As vacancy near the pseudomorphic Al$_{0.25}$Ga$_{0.75}$As/GaAs(001) interface, 0.7 Å into the GaAs from interface 1, at a site bonded to 4 Ga, Fermi level at the VBM of GaAs, against grey As by HISS (remark: one site in one model; the defect moves or rebonds away from this site; not converged with the cell's size; not checked against measurements) => E^f (q = -2) 6.54 eV, E^f (q = -3) 7.36 eV
the aqueous cleavage of the Si-C bond of Si(OH)2-CH2 in the ring Si(OH)2CH2(SiH2CH2) (a cluster model of SiC or SiCO) by acid hydrolysis with H3O⁺, 3 further explicit waters, etchant at 1 mol/L, direct path with no adduct by ωB97M-V/SMD//B3LYP-D4 (remark: this method missed its lab check; probably too high, as the hydronium must stay beside the bond) => gas-phase electronic contribution to ΔG‡ at 25 °C -4.3 kJ/mol, continuum solvation contribution to ΔG‡ at 25 °C 59.1 kJ/mol, vibrational zero-point term in the activation Gibbs energy at T = 25 °C 3.1 kJ/mol, thermal enthalpy part of the Gibbs energy barrier at 25 °C -4.0 kJ/mol, entropy term (-TΔS) of the free energy barrier at 25 °C 61.5 kJ/mol
bare β-Si3N4(0001), C atom (in CH3; bonded to 3 H, and to Si of the surface) of reacted Pt(MeCp)Me3 (split into C9H15Pt (on N and Si) and H (on N)), coverage 0.67 per nm² by r2SCAN+rVV10 (remark: the surface is metastable, as it has a lower form; other products may be lower) => shortest C–H bond length 1.09 Å, max. C-H bond distance 1.11 Å, C–Si bond length to the surface 1.85 Å, vertical offset Δz from the highest non-H atom of the pre-adsorption surface 1.4 Å
amorphous indium-gallium oxide (1:2 In:Ga), In atom (with a share of the trapped electrons; neighbours O at 2.09, 2.15, 2.16 and 2.45 Å; nearest metal Ga at 2.54 Å; 2.69 Å from the defect) at an O vacancy holding one H (charge -1; as H on metal; the missing O was bonded to 3 In and 1 Ga; nearest metals Ga at 1.8 Å, In at 2.2 Å, In at 2.4 Å, In at 2.7 Å and Ga at 2.8 Å) by r2SCAN ΔSCF (remark: not checked against measurements; a learned potential made the glass; metals trap two of the electrons, and in HSE06 such forms are almost never as stable as charge +1; includes a lasting rearrangement of the glass; without the cell's charged background, about 0.2 eV higher per unit of positive charge) => In 3d chemical shift in binding energy, referenced to the average of all In sites in the defect-free film -0.70 eV
α-cristobalite SiO$_2$(101) slab with single (Q3) silanols at a coverage of 4.9 nm⁻², I atom (in HIOSb; bonded to Sb; accepting an H bond from O) of the adsorbed product of the step O-SbI2* + H2O → O-SbI(OH)* + HI (earlier: SbI3 binds at O-H and loses I as HI), coverage 0.61 × 10¹⁴ cm⁻² by r2SCAN ΔSCF on r2SCAN+rVV10 geometries (remark: not checked against measurements; the product may have lower forms) => I 3d5/2 CLS in the initial-state approximation, relative to I bonded to Sb in isolated SbI$_3$ molecules 0.28 eV
Hf$_{0.5}$Zr$_{0.5}$O$_2$:Sc (Pca2₁, 12.5% cation-site substitution, 3.12% of O sites vacant for charge balance), Hf$_{14}$Zr$_{14}$Sc$_4$O$_{62}$ SQS (one configuration), (001) film strained biaxially by 0%, collective polarization reversal, o-t-o path by DFT-PBEsol (remark: not checked against measurements) => polarisation switching barrier 25.1 meV per formula unit, ΔE between final and initial polarization states, E$_{final}$ − E$_{initial}$, with dopants kept on their original sites 6.9 meV per formula unit, spontaneous polarisation along c, taken as half the switched charge 42.7 μC/cm2
Si(100)-(2×1), with one F on each dimer atom, one impact of a neutral 25 eV Cl atom, incident along the normal, aimed at a point 0.1 Å from the highest Si atom, on a line that passes 0.59 Å from F 1.5 Å above the top and 0.10 Å from Si at the top, slab at 0 K, depths below the host's highest atom, negative above it by r2SCAN molecular dynamics (remark: one trajectory, not a mean) => projectile nearest-neighbour distance after 34.1 fs 2.07 Å, projectile nearest-neighbour distance after 44.4 fs 1.93 Å, projectile nearest-neighbour distance after 140.9 fs 2.28 Å, projectile nearest-neighbour distance after 251.8 fs 1.91 Å, projectile nearest-neighbour distance after 338 fs 1.96 Å, projectile nearest-neighbour distance after 456.8 fs 2.33 Å
the aqueous cleavage of the Sc-O bond of Sc(OH)F(H2O)-OSc(OH)2(H2O) (a cluster model of Sc2O3) by H2O2 (keeping its O-O bond), 3 further explicit waters, etchant at 1 mol/L, a path on which the metal first binds the new group by LC-ωPBE-D3(BJ)/SMD//B3LYP-D4 (remark: this method missed its lab check; the metal has fewer neighbors than in many solids, so may react far more easily than its film; the metal may hold too few waters; ωB97M-V's barriers on metals are below measured ones; forms with a further bridge, which can be much lower, were left out) => Gibbs free energy of activation ΔG‡ at 25 °C for the greatest climb from the reactants or any previously reached minimum (whether or not on the path) 41.9 kJ/mol, log10 of the per-bond transition state theory rate in s⁻¹ at 25 °C in 1 M etchant 5.4
Mo(CO)6 adsorbed on the H-precovered (4.8 nm⁻²), Si-terminated (112) surface of tetragonal MoSi2, 1.65 nm² cell by rev-vdW-DF2 (remark: this method missed its lab check on clean surfaces; an adsorbed state may be short-lived; it binds differently on the clean surface) => change in adsorption energy relative to the clean surface (positive = weaker binding) 0.08 eV
bare monoclinic-phase HfO$_2$ ($\bar{1}$11) substrate, surface O atom (bonded to 2 Hf, and to Ga of the adsorbate; level with the adsorbate-free surface's top heavy atom) beside the adsorbed product of the step GaEt3 → GaEt2* + Et*, coverage 0.76 × 10¹⁴ cm⁻² by HSE06 ΔSCF on r2SCAN+rVV10 geometries (remark: its lab check passed, but had no case like this; the product may have lower forms) => O 1s binding energy (referenced to the vacuum level of the adsorbate-free surface, calibrated to one measured line) 534.80 eV, O 1s CLS relative to the substrate component -0.68 eV
molybdenum (#229), solute Au on the (110) surface, unreconstructed vicinal (5 4 $\bar{1}$) surface, steps along [1$\bar{1}$1], terrace width 11.5 Å, one Au per 8.1 Å of step length, Au substituting for a surface-layer Mo atom at the foot of the step by DFT-PBEsol (remark: converged only to about 0.04 eV) => WF shift vs. the pristine surface 0.04 eV
amorphous oxide with a metal composition of In:Ga:Zn = 3:1:1, O atom (neighbours Ga at 2.04 Å (which has 5 O), In at 2.14 Å (5 O), Zn at 2.18 Å (4 O), In at 2.29 Å (6 O); 2.96 Å from the defect) at an O vacancy (charge +2; the missing O was bonded to 4 In; nearest metals In at 2.2 Å, In at 2.6 Å, In at 2.7 Å, In at 3.1 Å and In at 3.6 Å) by r2SCAN with half a core hole (remark: such values missed their lab check; a learned potential made the glass) => O K-edge XANES onset shift (same atom, with defect minus without) -0.17 eV, E$_{centroid}$(with defect) − E$_{centroid}$(without defect) for the same atom's O K-edge absorption -0.44 eV